Calculated properties

According to PBEsol (partly with r2SCAN force constants) + T-matrix and Boltzmann transport, Pb on C's site in 4H-SiC (P63mc) (4H polytype, hexagonal (h) C site, neutral, 1e20 defects/cm³) (remark: the same calculation in r2SCAN missed its lab check; from a small supercell, whose images affect the defect strongly) has an average phonon-defect scattering rate at 2 THz due to the mass difference only of 7.3 ns⁻¹, an average phonon-defect scattering rate at 3 THz due to the mass difference only of 130 ns⁻¹, an average phonon-defect scattering rate at 4 THz due to the mass difference only of 790 ns⁻¹, an average phonon-defect scattering rate at 6 THz due to the mass difference only of 95 ns⁻¹, an average phonon-defect scattering rate at 8 THz due to the mass difference only of 60 ns⁻¹ and an average phonon-defect scattering rate at 12 THz due to the mass difference only of 89 ns⁻¹.
According to HSE06 (partly with r2SCAN force constants) + T-matrix and Boltzmann transport, substitutional F in elemental silicon (1 × 10²⁰ cm⁻³ neutral defects, each with 1 unpaired electron and F off the site, effectively an interstitial with an adjacent vacancy) (remark: the same calculation in r2SCAN missed its lab check; leaves out scattering by the defect's spin or reorientation; rough, as its spin state depends on the k-points; rough, as an atom is too loosely held to be harmonic) has an average phonon-defect scattering rate at 1 THz due to the mass difference only of 0.0027 ns⁻¹, an average phonon-defect scattering rate at 1.5 THz due to the mass difference only of 0.014 ns⁻¹, an average phonon-defect scattering rate at 2 THz due to the mass difference only of 0.048 ns⁻¹, an average phonon-defect scattering rate at 3 THz due to the mass difference only of 0.34 ns⁻¹, an average phonon-defect scattering rate at 4 THz due to the mass difference only of 2.2 ns⁻¹ and an average phonon-defect scattering rate at 6 THz due to the mass difference only of 6.7 ns⁻¹.
According to r2SCAN + T-matrix and Boltzmann transport, a Bi atom occupying an Al lattice site in aluminium nitride (charge +2, defect conc. 1E20 cm-3, w/o free-carrier scattering) (remark: this method missed its lab check on dopants that give free carriers) has an average phonon-defect scattering rate at 2 THz due to the mass difference only of 11 ns⁻¹, an average phonon-defect scattering rate at 3 THz due to the mass difference only of 260 ns⁻¹, an average phonon-defect scattering rate at 4 THz due to the mass difference only of 450 ns⁻¹, an average phonon-defect scattering rate at 6 THz due to the mass difference only of 81 ns⁻¹, an average phonon-defect scattering rate at 8 THz due to the mass difference only of 56 ns⁻¹ and an average phonon-defect scattering rate at 12 THz due to the mass difference only of 77 ns⁻¹.
According to HSE06 (partly with r2SCAN force constants) + T-matrix and Boltzmann transport, a P atom occupying a N lattice site in gallium mononitride (charge state 0, 1×10²⁰ defects per cm³) (remark: the same calculation in r2SCAN missed its lab check) has an average phonon-defect scattering rate at 1 THz due to the mass difference only of 0.0025 ns⁻¹, an average phonon-defect scattering rate at 1.5 THz due to the mass difference only of 0.013 ns⁻¹, an average phonon-defect scattering rate at 2 THz due to the mass difference only of 0.040 ns⁻¹, an average phonon-defect scattering rate at 3 THz due to the mass difference only of 0.22 ns⁻¹, an average phonon-defect scattering rate at 4 THz due to the mass difference only of 0.88 ns⁻¹ and an average phonon-defect scattering rate at 6 THz due to the mass difference only of 1.2 ns⁻¹.
At the HSE06 (partly with r2SCAN force constants) + T-matrix and Boltzmann transport level, Na on C's site in C (Fd-3m) (charge +1, 2 unpaired electrons, no free-carrier scattering, 1e20 defects/cm³) (remark: the same calculation in r2SCAN missed its lab check on dopants that give free carriers; leaves out scattering by the defect's spin or reorientation; rough, as its spin state depends on the k-points) shows an average phonon-defect scattering rate at 4 THz due to the mass difference only of 0.036 ns⁻¹, an average phonon-defect scattering rate at 6 THz due to the mass difference only of 0.20 ns⁻¹, an average phonon-defect scattering rate at 8 THz due to the mass difference only of 0.75 ns⁻¹, an average phonon-defect scattering rate at 12 THz due to the mass difference only of 6.8 ns⁻¹, an average phonon-defect scattering rate at 16 THz due to the mass difference only of 46 ns⁻¹ and an average phonon-defect scattering rate at 24 THz due to the mass difference only of 43 ns⁻¹.
At the HSE06 (partly with r2SCAN force constants) + T-matrix and Boltzmann transport level, Ge on Al's site in AlSb (F-43m) (charge +1, no free-carrier scattering, 1e20 defects/cm³) (remark: the same calculation in r2SCAN missed its lab check on dopants that give free carriers) shows an average phonon-defect scattering rate at 0.5 THz due to the mass difference only of 0.0092 ns⁻¹, an average phonon-defect scattering rate at 1 THz due to the mass difference only of 0.21 ns⁻¹, an average phonon-defect scattering rate at 1.5 THz due to the mass difference only of 2.8 ns⁻¹, an average phonon-defect scattering rate at 2 THz due to the mass difference only of 12 ns⁻¹ and an average phonon-defect scattering rate at 3 THz due to the mass difference only of 7.3 ns⁻¹.
At the r2SCAN + T-matrix and Boltzmann transport level, a F atom occupying a P lattice site in zinc-blende aluminum monophosphide (F-43m) (off-centre F configuration, q = +2, n_def = 1 × 10^20 cm^-3, phonon–electron scattering omitted) (remark: this method missed its lab check on dopants that give free carriers) shows an average phonon-defect scattering rate at 1 THz due to the mass difference only of 0.0064 ns⁻¹, an average phonon-defect scattering rate at 1.5 THz due to the mass difference only of 0.034 ns⁻¹, an average phonon-defect scattering rate at 2 THz due to the mass difference only of 0.12 ns⁻¹, an average phonon-defect scattering rate at 3 THz due to the mass difference only of 0.81 ns⁻¹, an average phonon-defect scattering rate at 4 THz due to the mass difference only of 4.0 ns⁻¹ and an average phonon-defect scattering rate at 6 THz due to the mass difference only of 9.1 ns⁻¹.
At the PBEsol (partly with r2SCAN force constants) + T-matrix and Boltzmann transport level, As on O's site in bixbyite In2O3 (Ia-3) (charge +1, As relaxed off the site, no free-carrier scattering, 1e20 defects/cm³) (remark: the same calculation in r2SCAN missed its lab check on dopants that give free carriers) shows an average phonon-defect scattering rate at 0.5 THz due to the mass difference only of 0.0045 ns⁻¹, an average phonon-defect scattering rate at 1 THz due to the mass difference only of 0.074 ns⁻¹, an average phonon-defect scattering rate at 1.5 THz due to the mass difference only of 0.41 ns⁻¹, an average phonon-defect scattering rate at 2 THz due to the mass difference only of 1.6 ns⁻¹, an average phonon-defect scattering rate at 3 THz due to the mass difference only of 5.5 ns⁻¹ and an average phonon-defect scattering rate at 4 THz due to the mass difference only of 8.9 ns⁻¹.
At the HSE06 (partly with r2SCAN force constants) + T-matrix and Boltzmann transport level, Sb on Ga's site in α-Ga2O3 (R-3c) (neutral, 1e20 defects/cm³) (remark: the same calculation in r2SCAN missed its lab check) shows an average phonon-defect scattering rate at 1.5 THz due to the mass difference only of 0.17 ns⁻¹, an average phonon-defect scattering rate at 2 THz due to the mass difference only of 0.69 ns⁻¹, an average phonon-defect scattering rate at 3 THz due to the mass difference only of 9.3 ns⁻¹, an average phonon-defect scattering rate at 4 THz due to the mass difference only of 33 ns⁻¹, an average phonon-defect scattering rate at 6 THz due to the mass difference only of 23 ns⁻¹ and an average phonon-defect scattering rate at 8 THz due to the mass difference only of 23 ns⁻¹.
According to PBEsol (partly with r2SCAN force constants) + T-matrix and Boltzmann transport, an In atom occupying a Be lattice site in wurtzite beryllium monoxide (P6_3mc) (charge +1, defect conc. 1E20 cm-3, w/o free-carrier scattering) (remark: the same calculation in r2SCAN missed its lab check on dopants that give free carriers; from a small supercell, whose images affect the defect strongly) has an average phonon-defect scattering rate at 3 THz due to the mass difference only of 23 ns⁻¹, an average phonon-defect scattering rate at 4 THz due to the mass difference only of 340 ns⁻¹, an average phonon-defect scattering rate at 6 THz due to the mass difference only of 140 ns⁻¹, an average phonon-defect scattering rate at 8 THz due to the mass difference only of 57 ns⁻¹, an average phonon-defect scattering rate at 12 THz due to the mass difference only of 55 ns⁻¹ and an average phonon-defect scattering rate at 16 THz due to the mass difference only of 69 ns⁻¹.
According to r2SCAN + T-matrix and Boltzmann transport, a B atom occupying a Sn lattice site in cassiterite (tin(IV) oxide) (1×10²⁰ cm⁻³ defects in the -1 charge state, B displaced on relaxation into an interstitial–vacancy-like pair, without phonon–carrier scattering) (remark: this method missed its lab check on dopants that give free carriers) has an average phonon-defect scattering rate at 1.5 THz due to the mass difference only of 0.57 ns⁻¹, an average phonon-defect scattering rate at 2 THz due to the mass difference only of 1.8 ns⁻¹, an average phonon-defect scattering rate at 3 THz due to the mass difference only of 9.1 ns⁻¹, an average phonon-defect scattering rate at 4 THz due to the mass difference only of 29 ns⁻¹, an average phonon-defect scattering rate at 6 THz due to the mass difference only of 63 ns⁻¹ and an average phonon-defect scattering rate at 8 THz due to the mass difference only of 38 ns⁻¹.
According to r2SCAN + T-matrix and Boltzmann transport, a Cl atom occupying a P lattice site in indium monophosphide (charge +2, defect conc. 1E20 cm-3, w/o free-carrier scattering) (remark: this method missed its lab check on dopants that give free carriers) has an average phonon-defect scattering rate at 0.5 THz due to the mass difference only of 7.7e-05 ns⁻¹, an average phonon-defect scattering rate at 1 THz due to the mass difference only of 0.0016 ns⁻¹, an average phonon-defect scattering rate at 1.5 THz due to the mass difference only of 0.015 ns⁻¹, an average phonon-defect scattering rate at 2 THz due to the mass difference only of 0.069 ns⁻¹ and an average phonon-defect scattering rate at 3 THz due to the mass difference only of 0.041 ns⁻¹.
According to HSE06 (partly with r2SCAN force constants) + T-matrix and Boltzmann transport, As on Ge's site in rutile GeO2 (P42/mnm) (charge +1, no free-carrier scattering, 1e20 defects/cm³) (remark: the same calculation in r2SCAN missed its lab check on dopants that give free carriers; the change in the bonds probably reaches beyond the atoms calculated) has an average phonon-defect scattering rate at 1.5 THz due to the mass difference only of 0.00016 ns⁻¹, an average phonon-defect scattering rate at 2 THz due to the mass difference only of 0.00053 ns⁻¹, an average phonon-defect scattering rate at 3 THz due to the mass difference only of 0.0034 ns⁻¹, an average phonon-defect scattering rate at 4 THz due to the mass difference only of 0.019 ns⁻¹, an average phonon-defect scattering rate at 6 THz due to the mass difference only of 0.17 ns⁻¹ and an average phonon-defect scattering rate at 8 THz due to the mass difference only of 0.12 ns⁻¹.
At the HSE06 (partly with r2SCAN force constants) + T-matrix and Boltzmann transport level, N on P's site in zinc-blende BP (F-43m) (neutral, 1e20 defects/cm³) (remark: the same calculation in r2SCAN missed its lab check) shows an average phonon-defect scattering rate at 1.5 THz due to the mass difference only of 0.0098 ns⁻¹, an average phonon-defect scattering rate at 2 THz due to the mass difference only of 0.031 ns⁻¹, an average phonon-defect scattering rate at 3 THz due to the mass difference only of 0.16 ns⁻¹, an average phonon-defect scattering rate at 4 THz due to the mass difference only of 0.51 ns⁻¹, an average phonon-defect scattering rate at 6 THz due to the mass difference only of 3.0 ns⁻¹ and an average phonon-defect scattering rate at 8 THz due to the mass difference only of 14 ns⁻¹.
At the PBEsol (partly with r2SCAN force constants) + T-matrix and Boltzmann transport level, a Se atom occupying an O lattice site in alpha-aluminum(III) oxide (R-3c) (charge state 0, 1×10²⁰ defects per cm³) (remark: the same calculation in r2SCAN missed its lab check) shows an average phonon-defect scattering rate at 2 THz due to the mass difference only of 0.53 ns⁻¹, an average phonon-defect scattering rate at 3 THz due to the mass difference only of 3.8 ns⁻¹, an average phonon-defect scattering rate at 4 THz due to the mass difference only of 25 ns⁻¹, an average phonon-defect scattering rate at 6 THz due to the mass difference only of 130 ns⁻¹, an average phonon-defect scattering rate at 8 THz due to the mass difference only of 63 ns⁻¹ and an average phonon-defect scattering rate at 12 THz due to the mass difference only of 30 ns⁻¹.
At the PBEsol (partly with r2SCAN force constants) + T-matrix and Boltzmann transport level, Al on Ga's site in zinc-blende GaSb (F-43m) (neutral, 1e20 defects/cm³) (remark: the same calculation in r2SCAN missed its lab check; the host's gap nearly or wholly closes in this functional) shows an average phonon-defect scattering rate at 0.5 THz due to the mass difference only of 0.0084 ns⁻¹, an average phonon-defect scattering rate at 1 THz due to the mass difference only of 0.20 ns⁻¹, an average phonon-defect scattering rate at 1.5 THz due to the mass difference only of 3.3 ns⁻¹, an average phonon-defect scattering rate at 2 THz due to the mass difference only of 8.3 ns⁻¹ and an average phonon-defect scattering rate at 3 THz due to the mass difference only of 1.3 ns⁻¹.
At the HSE06 (partly with r2SCAN force constants) + T-matrix and Boltzmann transport level, a Ta atom occupying a Zn lattice site in rhombohedral IGZO (R3m) (modeled as ordered, q = +3 defects at 1E20/cm³, no phonon scattering by electrons or holes) (remark: the same calculation in r2SCAN missed its lab check on dopants that give free carriers; the real, disordered material conducts heat much less well) shows an average phonon-defect scattering rate at 0.5 THz due to the mass difference only of 0.016 ns⁻¹, an average phonon-defect scattering rate at 1 THz due to the mass difference only of 0.32 ns⁻¹, an average phonon-defect scattering rate at 1.5 THz due to the mass difference only of 2.7 ns⁻¹, an average phonon-defect scattering rate at 2 THz due to the mass difference only of 26 ns⁻¹, an average phonon-defect scattering rate at 3 THz due to the mass difference only of 40 ns⁻¹ and an average phonon-defect scattering rate at 4 THz due to the mass difference only of 47 ns⁻¹.
According to PBEsol (partly with r2SCAN force constants) + T-matrix and Boltzmann transport, substitutional Mo in germanium (neutral charge state, spin moment 2 μB, defect density 1×10²⁰ cm⁻³) (remark: the same calculation in r2SCAN missed its lab check; leaves out scattering by the defect's spin or reorientation; from a small supercell, whose images affect the defect strongly; the host's gap nearly or wholly closes in this functional) has an average phonon-defect scattering rate at 0.5 THz due to the mass difference only of 0.0015 ns⁻¹, an average phonon-defect scattering rate at 1 THz due to the mass difference only of 0.030 ns⁻¹, an average phonon-defect scattering rate at 1.5 THz due to the mass difference only of 0.33 ns⁻¹, an average phonon-defect scattering rate at 2 THz due to the mass difference only of 2.7 ns⁻¹, an average phonon-defect scattering rate at 3 THz due to the mass difference only of 2.6 ns⁻¹ and an average phonon-defect scattering rate at 4 THz due to the mass difference only of 0.82 ns⁻¹.
According to r2SCAN + T-matrix and Boltzmann transport, C on O's site in MgO (Fm-3m) (charge +4, C relaxed off the site, like an interstitial beside a vacancy, no free-carrier scattering, 1e20 defects/cm³) (remark: this method missed its lab check on dopants that give free carriers) has an average phonon-defect scattering rate at 2 THz due to the mass difference only of 0.0022 ns⁻¹, an average phonon-defect scattering rate at 3 THz due to the mass difference only of 0.010 ns⁻¹, an average phonon-defect scattering rate at 4 THz due to the mass difference only of 0.030 ns⁻¹, an average phonon-defect scattering rate at 6 THz due to the mass difference only of 0.12 ns⁻¹, an average phonon-defect scattering rate at 8 THz due to the mass difference only of 0.18 ns⁻¹ and an average phonon-defect scattering rate at 12 THz due to the mass difference only of 8.1 ns⁻¹.
According to PBEsol (partly with r2SCAN force constants) + T-matrix and Boltzmann transport, a C atom occupying an As lattice site in gallium monoarsenide (charge -1, defect conc. 1E20 cm-3, w/o free-carrier scattering) (remark: the same calculation in r2SCAN missed its lab check on dopants that give free carriers) has an average phonon-defect scattering rate at 0.5 THz due to the mass difference only of 0.011 ns⁻¹, an average phonon-defect scattering rate at 1 THz due to the mass difference only of 0.18 ns⁻¹, an average phonon-defect scattering rate at 1.5 THz due to the mass difference only of 1.2 ns⁻¹, an average phonon-defect scattering rate at 2 THz due to the mass difference only of 6.0 ns⁻¹, an average phonon-defect scattering rate at 3 THz due to the mass difference only of 26 ns⁻¹ and an average phonon-defect scattering rate at 4 THz due to the mass difference only of 7.5 ns⁻¹.
According to HSE06 (partly with r2SCAN force constants) + T-matrix and Boltzmann transport, a Ta atom occupying a Si lattice site in zinc-blende Ge0.5Si0.5 (F-43m) (ordered model, q = +1, Ta relaxed off-site, interstitial–vacancy-like geometry, without phonon–carrier scattering, n_def = 1×10²⁰ cm⁻³) (remark: the same calculation in r2SCAN missed its lab check on dopants that give free carriers; from a small supercell, whose images affect the defect strongly; the real, disordered material conducts heat much less well) has an average phonon-defect scattering rate at 0.5 THz due to the mass difference only of 0.045 ns⁻¹, an average phonon-defect scattering rate at 1 THz due to the mass difference only of 0.97 ns⁻¹, an average phonon-defect scattering rate at 1.5 THz due to the mass difference only of 9.7 ns⁻¹, an average phonon-defect scattering rate at 2 THz due to the mass difference only of 130 ns⁻¹, an average phonon-defect scattering rate at 3 THz due to the mass difference only of 56 ns⁻¹ and an average phonon-defect scattering rate at 4 THz due to the mass difference only of 36 ns⁻¹.
According to HSE06 (partly with r2SCAN force constants) + T-matrix and Boltzmann transport, an Al atom occupying a B lattice site in c-boron nitride (charge state 0, 1×10²⁰ defects per cm³) (remark: the same calculation in r2SCAN missed its lab check) has an average phonon-defect scattering rate at 3 THz due to the mass difference only of 0.037 ns⁻¹, an average phonon-defect scattering rate at 4 THz due to the mass difference only of 0.13 ns⁻¹, an average phonon-defect scattering rate at 6 THz due to the mass difference only of 0.80 ns⁻¹, an average phonon-defect scattering rate at 8 THz due to the mass difference only of 3.5 ns⁻¹, an average phonon-defect scattering rate at 12 THz due to the mass difference only of 51 ns⁻¹ and an average phonon-defect scattering rate at 16 THz due to the mass difference only of 80 ns⁻¹.
According to HSE06 (partly with r2SCAN force constants) + T-matrix and Boltzmann transport, a Be atom occupying a Hf lattice site in monoclinic hafnium(IV) oxide (1×10²⁰ cm⁻³ defects in the -2 charge state, Be displaced on relaxation into an interstitial–vacancy-like pair, without phonon–carrier scattering) (remark: the same calculation in r2SCAN missed its lab check on dopants that give free carriers; the host's anharmonic force constants fit less well than usual) has an average phonon-defect scattering rate at 1.5 THz due to the mass difference only of 0.86 ns⁻¹, an average phonon-defect scattering rate at 2 THz due to the mass difference only of 2.6 ns⁻¹, an average phonon-defect scattering rate at 3 THz due to the mass difference only of 14 ns⁻¹, an average phonon-defect scattering rate at 4 THz due to the mass difference only of 38 ns⁻¹, an average phonon-defect scattering rate at 6 THz due to the mass difference only of 53 ns⁻¹ and an average phonon-defect scattering rate at 8 THz due to the mass difference only of 17 ns⁻¹.
At the PBEsol (partly with r2SCAN force constants) + T-matrix and Boltzmann transport level, a Mg atom occupying a Zn lattice site in zinc monoselenide (charge state 0, 1×10²⁰ defects per cm³) (remark: the same calculation in r2SCAN missed its lab check) shows an average phonon-defect scattering rate at 0.5 THz due to the mass difference only of 0.0077 ns⁻¹, an average phonon-defect scattering rate at 1 THz due to the mass difference only of 0.16 ns⁻¹, an average phonon-defect scattering rate at 1.5 THz due to the mass difference only of 1.4 ns⁻¹, an average phonon-defect scattering rate at 2 THz due to the mass difference only of 9.9 ns⁻¹ and an average phonon-defect scattering rate at 3 THz due to the mass difference only of 39 ns⁻¹.
At the r2SCAN + T-matrix and Boltzmann transport level, a Se atom occupying an As lattice site in indium monoarsenide (charge +1, defect conc. 1E20 cm-3, w/o free-carrier scattering) (remark: this method missed its lab check on dopants that give free carriers; the host's gap nearly or wholly closes in this functional) shows an average phonon-defect scattering rate at 0.5 THz due to the mass difference only of 7.9e-05 ns⁻¹, an average phonon-defect scattering rate at 1 THz due to the mass difference only of 0.0021 ns⁻¹, an average phonon-defect scattering rate at 1.5 THz due to the mass difference only of 0.032 ns⁻¹ and an average phonon-defect scattering rate at 2 THz due to the mass difference only of 0.023 ns⁻¹.
At the HSE06 (partly with r2SCAN force constants) + T-matrix and Boltzmann transport level, a Ca atom occupying a Zn lattice site in zinc monoxide (charge state 0, 1×10²⁰ defects per cm³) (remark: the same calculation in r2SCAN missed its lab check; the longest shear waves are probably too slow) shows an average phonon-defect scattering rate at 0.5 THz due to the mass difference only of 0.0016 ns⁻¹ and an average phonon-defect scattering rate at 1 THz due to the mass difference only of 0.024 ns⁻¹.
At the r2SCAN + T-matrix and Boltzmann transport level, Si on B's site in cubic BAs (F-43m) (charge +1, no free-carrier scattering, 1e20 defects/cm³) (remark: this method missed its lab check on dopants that give free carriers) shows an average phonon-defect scattering rate at 1.5 THz due to the mass difference only of 0.012 ns⁻¹, an average phonon-defect scattering rate at 2 THz due to the mass difference only of 0.041 ns⁻¹, an average phonon-defect scattering rate at 3 THz due to the mass difference only of 0.26 ns⁻¹, an average phonon-defect scattering rate at 4 THz due to the mass difference only of 1.4 ns⁻¹, an average phonon-defect scattering rate at 6 THz due to the mass difference only of 3.1 ns⁻¹ and an average phonon-defect scattering rate at 8 THz due to the mass difference only of 0.80 ns⁻¹.
At the r2SCAN + T-matrix and Boltzmann transport level, a Li atom occupying an Al lattice site in aluminium arsenide (charge -2, defect conc. 1E20 cm-3, w/o free-carrier scattering) (remark: this method missed its lab check on dopants that give free carriers; the change in the bonds probably reaches beyond the atoms calculated) shows an average phonon-defect scattering rate at 0.5 THz due to the mass difference only of 0.0011 ns⁻¹, an average phonon-defect scattering rate at 1 THz due to the mass difference only of 0.019 ns⁻¹, an average phonon-defect scattering rate at 1.5 THz due to the mass difference only of 0.11 ns⁻¹, an average phonon-defect scattering rate at 2 THz due to the mass difference only of 0.43 ns⁻¹, an average phonon-defect scattering rate at 3 THz due to the mass difference only of 4.3 ns⁻¹ and an average phonon-defect scattering rate at 4 THz due to the mass difference only of 6.9 ns⁻¹.
At the HSE06 (partly with r2SCAN force constants) + T-matrix and Boltzmann transport level, a W atom occupying a Ga lattice site in gallium monophosphide (q = +1, S = 2/2, without phonon–carrier scattering, n_def = 1×10²⁰ cm⁻³) (remark: the same calculation in r2SCAN missed its lab check on dopants that give free carriers; leaves out scattering by the defect's spin or reorientation; from a small supercell, whose images affect the defect strongly) shows an average phonon-defect scattering rate at 0.5 THz due to the mass difference only of 0.025 ns⁻¹, an average phonon-defect scattering rate at 1 THz due to the mass difference only of 0.57 ns⁻¹, an average phonon-defect scattering rate at 1.5 THz due to the mass difference only of 6.1 ns⁻¹, an average phonon-defect scattering rate at 2 THz due to the mass difference only of 87 ns⁻¹ and an average phonon-defect scattering rate at 3 THz due to the mass difference only of 42 ns⁻¹.